When gaseous GeClI3 (name: chlorotriiodogermane) is calculated with B2GP-PLYP-D3(BJ)//ωB97X-D3(BJ), the vertical ionization potential is 9.60 eV.
We ran r²SCAN on a free-standing 0.76 nm thick (100) film of Rh (Fm-3m) (4 atomic layers, with 6.9 O atoms/nm² adsorbed in an ordered layer on the top face, 300 K, current along [011], by projection on atomic spheres) and found that its fraction of the ballistic conductance carried by the adsorbed O atoms is 2.3 %, its relative contribution of atomic layer 1 from the top to the ballistic conductance is 20.1 %, its relative contribution of atomic layer 2 from the top to the ballistic conductance is 23.8 %, its relative contribution of atomic layer 3 from the top to the ballistic conductance is 26.9 % and its relative contribution of atomic layer 4 from the top to the ballistic conductance is 26.9 %.
When one antimony atom on an unsupported, defect-free monolayer of 1T-PtS2 is calculated with r2SCAN+rVV10 (remark: this method missed its lab check; may not be converged), the E_bind at the most favourable binding site, free-atom reference, positive when bound is 0.94 eV, the energy at the penetration transition state, referenced to the free atom is 2.07 eV, the ΔE at the most stable site vs. bulk Sb is 1.85 eV and the energy change on moving one Sb atom from the bulk to the transition state for crossing the sheet is 4.86 eV.
When adsorbed CH3C(C)NCHC on Ni(111) is calculated with rev-vdW-DF2, the net Bader charge of the adsorbate is -0.77 e, the work function change upon adsorption at one adsorbate per 0.85 nm² is -0.19 eV and the highest harmonic vibrational frequency of the adsorbate is 3032 1/cm.
We ran r2SCAN with semicore states on an O atom (bonded to 3 In and 1 Zn at 1.99 to 2.17 Å) in non-crystalline In-Zn oxide of metal composition In:Zn = 2:1 (non-defective cell, melt-quench realization 1) (remark: such values missed their lab check; a learned potential made the glass) and found that its C_Q(¹⁷O) is 1.29 MHz.
We ran transition-state theory on ωB97M-V//r2SCAN+rVV10 with a CCSD(T) cluster correction on the reaction H2(g) + Cl* → H* + HCl(g) (exchange with a surface group; the two bonds swap partners) at a surface Si atom on Cl-covered Si(001)-2×1, strained by +3.0% in its plane (lateral cell area of 2.51 nm²) (remark: not checked against measurements) and found that its log₁₀ of the rate of crossing the barrier from the gas, per free site, in s⁻¹, at p = 1 Torr and T = 400 °C is -11.0, its log₁₀ of the rate of crossing the barrier from the gas, per free site, in s⁻¹, at p = 1 Torr and T = 600 °C is -7.5, its log₁₀ of the rate of crossing the barrier from the gas, per free site, in s⁻¹, at p = 1 Torr and T = 800 °C is -5.3 and its log₁₀ of the rate of crossing the barrier from the gas, per free site, in s⁻¹, at p = 1 Torr and T = 1000 °C is -3.8.
When charge-compensated Gd/Ge co-doped polar orthorhombic ZrO2 (Pca2_1) with Gd on 12.5% and Ge on 6.25% of cation sites and vacancies on 3.12% of O sites (fully relaxed Zr26Gd4Ge2O62 supercell, one special quasi-random structure) is calculated with GGA-PBEsol (remark: not checked against measurements; the polar phase is strongly distorted), the unit-cell parameter a is 5.250 Å, the unit-cell dimension along the b axis is 5.103 Å and the unit-cell parameter c is 5.127 Å.
We ran LDA on r2SCAN+rVV10 geometries on a free-standing (011) film of 8 cation layers cut from polar orthorhombic (Pca21) HfO2 (polar axis c, with 1 HCl taken up on each face per 37 Å² cell) (remark: not checked against measurements) and found that its E_rel of the parent crystal (reference: bulk monoclinic P21/c) is 48.6 meV per cation.
We ran LAK on r2SCAN geometries on an In atom (neighbours O at 2.07, 2.15, 2.21, 2.23 and 2.24 Å; nearest metal Zn at 3.16 Å; 5.44 Å from the defect) at an O vacancy (charge +1; the missing O was bonded to 1 In, 1 Ga and 1 Zn; nearest metals In at 2.3 Å, Zn at 2.3 Å, Ga at 2.6 Å, Zn at 3.2 Å and Ga at 3.6 Å) in a-In–Ga–Zn–O with cation ratio In:Ga:Zn = 1:3:2 (remark: not checked against measurements; a learned potential made the glass; it may ionize in a larger cell; the isotropic part lacks core polarization; this form is never the stable one in HSE06) and found that its Fermi contact term for ¹¹⁵In is 75.0 MHz, its principal value of A(¹¹⁵In) with the smallest magnitude is 74.0 MHz, its ¹¹⁵In hyperfine interaction along the principal axis of second-strongest coupling is 75.0 MHz and its largest-magnitude principal value of the ¹¹⁵In hyperfine tensor is 75.0 MHz.
We ran transition-state theory on optB88-vdW//r2SCAN+rVV10 on dichlorobis(cyclopentadienyl)hafnium adsorbed on a full inhibitor layer of aniline (bound by aniline → C6H6N* + ½ H2; 1.9 per nm²) on pristine Ru(0001) (cell footprint 1.57 nm², gas pressure set to 10 Pa) (remark: not checked against measurements; with estimated vibrations) and found that its log10 of the equilibrium fractional coverage of the molecular (non-dissociated) precursor state at 250 °C, ignoring its reactions is -3.5.
When an interstitial phosphorus atom (P_i) in 4H-SiC (4H, q = +3, without phonon-carrier scattering, isotropic average) is calculated with HSE06 (partly with r2SCAN force constants) + T-matrix and Boltzmann transport (remark: the same calculation in r2SCAN missed its lab check on dopants that give free carriers; the defect's scattering is probably a little low; from a small supercell, whose images affect the defect strongly), the κ_ph (T = 300 K, n_def = 1 × 10¹⁷ cm⁻³) is 471 W m⁻¹ K⁻¹, the phononic thermal conductivity at room temperature with 1 × 10¹⁸ defects per cubic centimeter is 464 W m⁻¹ K⁻¹, the phonon thermal conductivity at room temperature and a defect density of 1 × 10¹⁹ cm⁻³ is 413 W m⁻¹ K⁻¹, the lattice heat conductivity for 1 × 10²⁰ defects per cubic centimetre at room temperature is 266 W m⁻¹ K⁻¹ and the κ_lat(300 K) at a defect concentration of 1×10²¹ cm⁻³ is 122 W m⁻¹ K⁻¹.
We ran rev-vdW-DF2 on the band of the Si-O stretch of O bonded to three Mg and Si (one mode per cell) at the reacting site after the step O-H* + SiMe3(NMe2) → O-SiMe3* + HNMe2 on hydroxylated MgO(111), with 13.1 bridging OH per nm² (A_cell = 0.9 nm²) (remark: not checked against measurements; the product may have lower forms) and found that its IR intensity per cell from the dynamic dipole normal to the surface is 130 km/mol.
When gaseous ReF5 is calculated with ωB97M(2)//PBE0-D3(BJ), the broken-symmetry (BS) singlet energy referenced to the triplet is 33.7 kJ mol⁻¹.
We ran r2SCAN+rVV10 on the reaction Si-H + NH3 → Si-NH2 + H2 of one molecule with one Si-H bond in hydrogenated amorphous silicon carbonitride (SiCN:H) with 21% H (modelled as Si46N32C26H28) (at one 1.49 Å bond picked for a low transition state, with the attacked Si bonded to 1 H and 3 C, and the leaving H to 1 Si, in the product) (remark: the glass is a bond-switching model) and found that its d(Si–N) between the attacked atom and the N from the molecule is 1.71 Å.
When one Sb atom on free-standing monolayer 1H-MoS2 with a 21.8° tilt boundary of pentagons and heptagons, with S-S bonds is calculated with HSE06+rVV10 on r2SCAN+rVV10 geometries (remark: not checked against measurements), the permeation barrier across the sheet, referenced to the landing site is 1.00 eV.
We ran rev-vdW-DF2 on an ordered monolayer of the thiol C18H38S (R-SH → RS* + ½ H2, R = octadecyl) on clean copper (111) surface (Γ = 3.64 molecules nm⁻², 1/cell) (remark: this kind of calculation missed its lab check; without the metal adatoms that real thiolates bind; such changes were mostly too negative) and found that its work-function modification Δϕ due to the coating is -1.01 eV.
When an interstitial copper atom (Cu_i) in α-Al2O3 (charge +1, atom: Cu with 6 O at 2.06 Å and 2 Al at 2.18 to 2.19 Å, part of the defect) is calculated with PBEsol ΔSCF on r2SCAN geometries (remark: such values missed their lab check, which had only other elements), the Cu 2p XPS chemical shift vs. Cu on the Al site (q = -2) is 2.71 eV.
We ran LAK on r2SCAN geometries on an O atom (bonded to 1 In and 2 Ga; 3.97 Å from the defect) at interstitial H (charge -1; as H on metal; nearest metals Zn at 1.7 Å, In at 1.9 Å, Zn at 2.6 Å, Zn at 3.4 Å and Ga at 3.4 Å) in amorphous InGaZnO4 (remark: such values missed their lab check; a learned potential made the glass; usually not the lowest form at this charge) and found that its C_Q(¹⁷O) is 5.40 MHz.
When an O atom (bonded to 2 In and 1 Ga; 3.67 Å from the defect) at interstitial H (charge -1; as a hydroxyl; nearest metals Ga at 2.4 Å, Ga at 2.5 Å, In at 2.7 Å, Ga at 2.8 Å and In at 3.0 Å) in non-crystalline In-Ga oxide of metal composition In:Ga = 3:1 is calculated with r²SCAN (remark: not checked against measurements; a learned potential made the glass; it may ionize in a larger cell; metals trap two of the electrons, and in HSE06 such forms are almost never as stable as charge +1; includes a lasting rearrangement of the glass; without the cell's charged background, about 0.2 eV higher per unit of positive charge; with the core hole its sign may differ), the initial-state contribution to the O 1s binding energy shift from the average over O atoms in the defect-free film is -0.19 eV and the O 1s binding energy shift in the initial-state approximation, relative to the same atom without the defect is 0.17 eV.
We ran r2SCAN+rVV10 on wurtzite Al0.67Sc0.33N with 2.08% Zn on the cation sublattice and 2.08% O on the anion sublattice (fully relaxed Al31Sc16ZnN47O supercell, one special quasi-random structure) (remark: this method missed its lab check) and found that its k_t² is 24.4 %.
When an In atom (neighbours O at 2.08, 2.13, 2.18, 2.26, 2.28 and 2.44 Å; nearest metal In at 3.17 Å; 1.74 Å from the defect) at an O vacancy (charge +2; the missing O was bonded to 4 In; nearest metals In at 1.7 Å, In at 2.1 Å, In at 2.3 Å, In at 2.5 Å and Zn at 3.2 Å) in a-In–Ga–Zn–O with cation ratio In:Ga:Zn = 5:1:6 is calculated with r²SCAN (remark: not checked against measurements; a learned potential made the glass; includes a lasting rearrangement of the glass; without the cell's charged background, about 0.2 eV higher per unit of positive charge; with the core hole its sign may differ), the initial-state contribution to the In 1s binding energy shift from the average over In atoms in the defect-free film is 0.24 eV and the In 1s binding energy shift in the initial-state approximation, relative to the same atom without the defect is 0.75 eV.
When interstitial Mn in wurtzite GaN (P63mc) is calculated with r2SCAN with HSE06 band edges (remark: a lower state may be missing; such peaks were too low in GaN), the E_em (radiative h⁺ capture, initial charge +1) is 1.21 eV.
When the Ti-O complex (substitutional Ti and off-center substitutional O on two Ir sites) in Ir (Fm-3m, cubic) (supercell of 108 sites, pair distance 2.81 Å, ideal sites 2.72 Å apart, 1 shared host neighbour, O with 3 neighbouring Ir) is calculated with r²SCAN, the V_rel(pair) − ΣV_rel(isolated defects) is 0.1 Å^3, the greatest distance moved by a host atom is 0.12 Å, the Bader charge on Ti is 1.59 e, the shortest titanium-iridium distance is 2.66 Å, the off-centre shift of titanium relative to its lattice site is 0.07 Å and the Bader charge on O is -0.81 e.
When an interstitial cobalt atom (Co_i) in ordered Sc0.125Al0.875N (Cm, monoclinic) (ordered alloy) is calculated with HSE (remark: a lower state may be missing; a further charge may be stable; this method missed its lab check), the highest stable charge state is 3 e and the lowest stable charge state is -1 e.